{"compound": "LiMgPdPt", "space_group": "F-43m", "method": "r2SCAN", "phonon-limited resistivity at 300 K along the best direction in r2SCAN [μΩ cm]": 2.89, "ratio of the highest to the lowest resistivity by direction in r2SCAN": 1, "phonon-limited resistivity at 77 K by Ziman's formula in r2SCAN [μΩ cm]": 0.53, "rise of the phonon-limited resistivity with temperature at 300 K in r2SCAN [% per K]": 0.37, "Drude lifetime of the electrons at 300 K in r2SCAN [fs]": 34.9, "plasma energy in r2SCAN [eV]": 6.96}
{"compound": "Hf3AlC2 MAX phase", "method": "r2SCAN", "phonon-limited resistivity at 300 K along the best direction in r2SCAN [μΩ cm]": 15.01}
{"compound": "SrNiCuAs2", "space_group": "I-4m2", "method": "r2SCAN", "phonon-limited resistivity at 300 K along the best direction in r2SCAN [μΩ cm]": 32.80, "ratio of the highest to the lowest resistivity by direction in r2SCAN": 1.2, "phonon-limited resistivity at 77 K by Ziman's formula in r2SCAN [μΩ cm]": 7.11, "rise of the phonon-limited resistivity with temperature at 300 K in r2SCAN [% per K]": 0.347, "Drude lifetime of the electrons at 300 K in r2SCAN [fs]": 7.1, "plasma energy in r2SCAN [eV]": 4.44}
{"compound": "LaCoBN", "space_group": "P4/nmm", "method": "r2SCAN", "phonon-limited resistivity at 300 K along the best direction in r2SCAN [μΩ cm]": 31.06}
{"compound": "BaPtN", "space_group": "P42/mmc", "method": "r2SCAN", "phonon-limited resistivity at 300 K along the best direction in r2SCAN [μΩ cm]": 4.22, "ratio of the highest to the lowest resistivity by direction in r2SCAN": 42.45, "phonon-limited resistivity at 77 K by Ziman's formula in r2SCAN [μΩ cm]": 0.95, "rise of the phonon-limited resistivity with temperature at 300 K in r2SCAN [% per K]": 0.43, "Drude lifetime of the electrons at 300 K [fs]": 42.4, "plasma energy in r2SCAN [eV]": 4.29}
{"compound": "ScTiB2C", "space_group": "R3m", "method": "r2SCAN", "phonon-limited resistivity at 300 K along the best direction in r2SCAN [μΩ cm]": 12.98, "ratio of the highest to the lowest resistivity by direction in r2SCAN": 1.34, "phonon-limited resistivity at 77 K by Ziman's formula in r2SCAN [μΩ cm]": 0.39, "rise of the phonon-limited resistivity with temperature at 300 K [% per K]": 0.55, "Drude lifetime of the electrons at 300 K in r2SCAN [fs]": 17.3, "plasma energy in r2SCAN [eV]": 4.46}
{"compound": "Re3N", "space_group": "P-6m2", "method": "r2SCAN", "phonon-limited resistivity at 300 K along the best direction in r2SCAN [μΩ cm]": 11.02}
{"compound": "CoNiSi4", "space_group": "R-3m", "method": "r2SCAN", "phonon-limited resistivity at 300 K along the best direction in r2SCAN [μΩ cm]": 6.51, "ratio of the highest to the lowest resistivity by direction in r2SCAN": 1.04, "phonon-limited resistivity at 77 K by Ziman's formula in r2SCAN [μΩ cm]": 0.52, "rise of the phonon-limited resistivity with temperature at 300 K [% per K]": 0.428, "Drude lifetime of the electrons at 300 K in r2SCAN [fs]": 22.1, "plasma energy in r2SCAN [eV]": 5.81}